* V$_2$FePd$_3$ (space group P4/mmm): r²SCAN shear modulus 53 GPa, Young's modulus 139 GPa
* CsSc$_2$Se$_4$ (space group R$\bar{3}$m): r²SCAN+rVV10 shear modulus 14 GPa, Young's modulus 36 GPa
* K$_{16}$Cd$_8$OTe$_{15}$ (space group Pmc2$_1$): r²SCAN+rVV10 shear modulus 7 GPa, Young's modulus 19 GPa
* Ca$_2$PbY$_2$O$_4$(BO$_3$)$_2$ (space group P2$_1$/c): r²SCAN shear modulus 53 GPa, Young's modulus 139 GPa
* ordered K$_{0.5}$Li$_{0.5}$Sn (space group I4$_1$/acd): LDA shear modulus 6 GPa, Young's modulus 15 GPa
* Cu$_3$AuP$_4$N$_8$ (space group P$\bar{4}$): r²SCAN shear modulus 89 GPa, Young's modulus 233 GPa
* Ac3MnSi5 (space group Fdd2): r²SCAN shear modulus 42 GPa, Young's modulus 105 GPa
* Zr2TiMoSi2 (space group P-4m2): r²SCAN shear modulus 65 GPa, Young's modulus 172 GPa